First-principles data

β-ZrBaP₂O₈ / PBEsol0 / calculated lowest direct bandgap: 6.581 eV
Au5Ag (P4/mmm) / WC / calculated electronic band gap: 0.0 eV
CuZn₂WAs₄ (copper zinc tungsten arsenide) (I-42m) / DFT-PBEsol / DOS near E_F (about ±0.2 eV): 0.508 states/eV per atom / Hill-averaged shear modulus G_H: 4.03 GPa / Young's modulus E in the Hill approximation: 11.86 GPa / stiffness matrix element C11: 80.40 GPa / stiffness matrix element C12: 71.85 GPa / stiffness matrix element C13: 64.57 GPa
AuBiOTe (Cmme), at 1.5 GPa / DFT-r2SCAN / calculated lowest direct bandgap: 0.377 eV
MoTi₂Ge₂Si₄ (C222) / DFT-HSE06 / formation energy from the elements: -0.5 eV per atom
Bi₂AlGaO₆ (bismuth aluminum gallium oxide) (Cm) / DFT-r2SCAN / conduction-band effective mass: 0.37 m0
LuSc3B8 (P6/mmm) / PET-OMat-S (machine-learned potential) / volume per atom: 10 Å³/atom
TaRu₅Si₄ (tantalum ruthenium silicide) (P4/mmm), ε_biax = +1.5% in the (110) plane / GAM / volume per atom: 13 Å³/atom